First-principles data

Sn at the coincidence interface of Mo(110) with N-terminated TiN(111), one solute atom per 0.98 nm², matched at 14:13 surface cells, rotated by 0.8°, TiN strained by 0.2% and -2.7% | DFT-r2SCAN (remark: this method missed its lab check; an idealized interface, with no sites tried inside the TiN; the fracture surfaces are metastable) | effect of solute on work of separation, per solute atom, Rice-Wang (positive = cohesion-enhancing, negative = embrittling), Mo-side fracture surface carrying the solute: -2.45 eV | change in ideal work of separation per area, solute remaining on the Mo surface: -0.40 J m-2
Cu (fcc) sigma-7 (321)[$\bar{1}$11] symmetric tilt grain boundary with In solute, 1 solute atom per 0.96 nm² | RPBE (remark: only its sign in r2SCAN was checked against measurements) | Rice-Wang change in work of separation per solute atom, solute at its most stable site on either fracture surface (negative if embrittling): -0.44 eV
Ni substituting for Si at the (114)[1-10] symmetric tilt grain boundary in C11b WSi2, one solute atom per 0.82 nm² | DFT-PBEsol (remark: not checked against measurements; the fracture surfaces are metastable) | Rice-Wang change in work of separation per solute atom, solute at its most stable site on either fracture surface (negative if embrittling): 1.33 eV
Si in place of an interfacial Al atom in the RuAl(110)/Ti(0001) coincidence cell, solute coverage 1 atom per 1.26 nm², 10:18 coincidence cell, 5.3° rotation, Ti strained -2.2% and -4.2% | DFT-PBEsol (remark: the same calculation in r2SCAN missed its lab check; an idealized interface, with no sites tried inside the Ti; a lower structure may exist; a lower, rearranged form isn't counted; the conductor would break within itself first) | Rice-Wang embrittlement energy per solute atom, signed negative for embrittlers and positive for cohesion enhancers, solute ending up on the RuAl fracture surface: -0.04 eV